r2SCAN gives hexagonal Ti5As3N (P6_3/mcm, No. 193) a Fermi-level DOS projected onto Ti 3d orbitals (per eV per Ti atom) of 1.14, a Fermi-level DOS projected onto As 4s orbitals (per eV per As atom) of 0.019, a Fermi-level DOS projected onto As 4p orbitals (per eV per As atom) of 0.099 and a Fermi-level DOS projected onto N 2p orbitals (per eV per N atom) of 0.10.
r2SCAN predicts that tetragonal La4FeRu3As4O4 (P-42m, No. 111) has a Fermi-level DOS projected onto O 2p orbitals (per eV per O atom) of 0.012.
r2SCAN gives CuGe3Se4 (Pmn21) a Fermi-level DOS projected onto Cu 3d orbitals (per eV per Cu atom) of 0.15, a Fermi-level DOS projected onto Ge 4s orbitals (per eV per Ge atom) of 0.099, a Fermi-level DOS projected onto Ge 4p orbitals (per eV per Ge atom) of 0.086 and a Fermi-level DOS projected onto Se 4p orbitals (per eV per Se atom) of 0.19.
r2SCAN predicts that monoclinic Y3Cu4Ga2 (C2/m, No. 12) has a Fermi-level DOS projected onto Y 4d orbitals (per eV per Y atom) of 0.89, a Fermi-level DOS projected onto Cu 3d orbitals (per eV per Cu atom) of 0.13, a Fermi-level DOS projected onto Ga 4s orbitals (per eV per Ga atom) of 0.029 and a Fermi-level DOS projected onto Ga 4p orbitals (per eV per Ga atom) of 0.87.
r2SCAN predicts that hexagonal SrNi3In2 (P6/mmm, No. 191) has a Fermi-level DOS projected onto Sr 4d orbitals (per eV per Sr atom) of 0.15, a Fermi-level DOS projected onto Ni 3d orbitals (per eV per Ni atom) of 0.35, a Fermi-level DOS projected onto In 5s orbitals (per eV per In atom) of 0.039 and a Fermi-level DOS projected onto In 5p orbitals (per eV per In atom) of 0.28.
r2SCAN gives monoclinic Pt3Ag2 (Cm, No. 8) a Fermi-level DOS projected onto Pt 5d orbitals (per eV per Pt atom) of 1.19 and a Fermi-level DOS projected onto Ag 4d orbitals (per eV per Ag atom) of 0.10.
r2SCAN gives tetragonal Sc5ZrAg4 (P4/mmm, No. 123) a Fermi-level DOS projected onto Sc 3d orbitals (per eV per Sc atom) of 0.89, a Fermi-level DOS projected onto Zr 4d orbitals (per eV per Zr atom) of 1.29 and a Fermi-level DOS projected onto Ag 4d orbitals (per eV per Ag atom) of 0.056.
r2SCAN gives tetragonal Cr3MnPd12 (P4/mmm, No. 123) a Fermi-level DOS projected onto Cr 3d orbitals (per eV per Cr atom) of 1.69, a Fermi-level DOS projected onto Mn 3d orbitals (per eV per Mn atom) of 0.18 and a Fermi-level DOS projected onto Pd 4d orbitals (per eV per Pd atom) of 1.11.
r2SCAN gives cubic La4RhIn12 (Im-3m, No. 229) a Fermi-level DOS projected onto La 5d orbitals (per eV per La atom) of 0.41, a Fermi-level DOS projected onto La 4f orbitals (per eV per La atom) of 0.091, a Fermi-level DOS projected onto Rh 4d orbitals (per eV per Rh atom) of 0.36, a Fermi-level DOS projected onto In 5s orbitals (per eV per In atom) of 0.056 and a Fermi-level DOS projected onto In 5p orbitals (per eV per In atom) of 0.20.
r2SCAN predicts that C14 ScFe2 (P63/mmc) has a Fermi-level DOS projected onto Sc 3d orbitals (per eV per Sc atom) of 0.55 and a Fermi-level DOS projected onto Fe 3d orbitals (per eV per Fe atom) of 0.55.
r2SCAN gives orthorhombic Y2CuZn3 (Pmm2, No. 25) a Fermi-level DOS projected onto Y 4d orbitals (per eV per Y atom) of 1.26, a Fermi-level DOS projected onto Cu 3d orbitals (per eV per Cu atom) of 0.10 and a Fermi-level DOS projected onto Zn 3d orbitals (per eV per Zn atom) of 0.012.
r2SCAN gives Mg5Ga2Al (P63/mmc) a Fermi-level DOS projected onto Ga 4s orbitals (per eV per Ga atom) of 0.047, a Fermi-level DOS projected onto Ga 4p orbitals (per eV per Ga atom) of 0.43 and a Fermi-level DOS projected onto Al 3p orbitals (per eV per Al atom) of 0.26.